First-principles data

orthorhombic TiNbO4 in No. 65, (100) slab, 9.9 Å thick film / PBEsol / workfunction 4.8 eV